Calculations on gaseous K4(OSiMe3)4 in the saturated vapor over solid K4(OSiMe3)4 (molecular crystal, space group F-43c, Z = 2 in the primitive cell) with r2SCAN+rVV10//rev-vdW-DF2 (remark: the same calculation in rev-vdW-DF2 missed its lab check on differences between like compounds; melting and decomposition are ignored) yield a mole fraction (at the temperature where the vapor pressure is 1 Torr) of 1.
Calculations on gaseous Zn4(C5H9O)4(Et)4 in the saturated vapor over solid Zn4(C5H9O)4(Et)4 (C5H9O has SMILES [O-]CC1CCC1) (molecular crystal, space group I41/a, Z = 2 in the primitive cell) with r2SCAN-D4//rev-vdW-DF2 (remark: the same calculation in rev-vdW-DF2 missed its lab check on differences between like compounds; melting and decomposition are ignored; this method overstates metal-organics' vapor pressures, on average over tenfold) yield a mole fraction (at the temperature where the vapor pressure is 1 Torr) of 1.
With r2SCAN-D4//rev-vdW-DF2, we obtain for gaseous ZrC17H34O6 in the saturated vapor over solid Zr2(C8H13O3)2(OiPr)6 (C8H13O3 has SMILES CC([O-])=CC(=O)OC(C)(C)C) (molecular crystal, space group P-1, Z = 2 in the primitive cell) (remark: the same calculation in rev-vdW-DF2 missed its lab check on differences between like compounds; melting and decomposition are ignored; this method overstates metal-organics' vapor pressures, on average over tenfold; a very soft mode may overstate the entropy and pressure) a mole fraction (at the temperature where the vapor pressure is 1 Torr) of 0.13.
Calculations on gaseous V2(OiPr)8 in the saturated vapor over solid V2(OiPr)8 (molecular crystal, sp. gr. P-1, Z(primitive) = 1) with rev-vdW-DF2 (remark: this method missed its lab check on differences between like compounds; melting and decomposition are ignored; this method overstates metal-organics' vapor pressures, on average over tenfold; this functional's sublimation energies depend on the pseudopotentials) yield a mole fraction (at the temperature where the vapor pressure is 1 Torr) of 2.1e-07.